Calculated properties

Q: What does r²SCAN give for Li1 Pt4 Si3 Sr2 (P4̄m2)?
A: The density of electronic states at εF is 0.50 per eV per atom.

Q: What does r²SCAN give for K2CdZn2O4 (C2/m)?
A: The avg. Bader vol. (K) is 18.9 Å³, the avg. Bader vol. (Cd) is 14.9 Å³, the avg. Bader vol. (Zn) is 10.6 Å³ and the avg. Bader vol. (O) is 15.4 Å³.

Q: What does r²SCAN give for Ti6IrBi (Pm-3)?
A: The cell volume per atom is 16.9 Å3/atom.

Q: What does r²SCAN give for La2 Pd5 Zn12 (R3̄m)?
A: The shortest Pd–Zn bond length is 2.56 Å, the dNN(Pd–Pd) is 2.75 Å and the shortest La–Pd bond length is 2.97 Å.